Computed values

Within MS-PBEl, the (100) surface of CaNbO3 in Pnma (11.3 Å film) is found to have a work function of 2.68 eV.
Within r2SCAN+SOC, Cd_Al (site 1 of 2) in tetragonal CuAl₃ in #139 (1 in every 24 substituted) is found to have a substitution energy of 0.59 eV.